With PBE0@PBE, we obtain for Cs5Cl3Br2 (Cmmm, No. 65) (+2% uniaxial strain along [010], other dimensions held) a computed smallest direct gap of 6.723 eV. With DFT (PBE), we obtain for FeCoNi (P3m1) (+1% biaxial strain in the (0001) plane) a mean atomic volume of 11.3 Å3/atom. With PET-OMat-S (machine-learned potential), we obtain for GeSiO4 (I-4) (+2.4% biaxial strain in the (110) plane, other dimensions held) a strain-induced change in total energy of 4.698 meV atom⁻¹ and a direction-averaged in-plane stress σ_ip (positive for tension) of 1.879 GPa. With DFT (PBEsol), we obtain for ZrTi3O8 (Cm) (-1.5% biaxial strain in the (010) plane) a hole eff. mass (directional harmonic avg.) of 2.442 m_0, a strain-induced change in total energy of 5.636 meV atom⁻¹ and a direction-averaged in-plane stress σ_ip (positive for tension) of -4.896 GPa.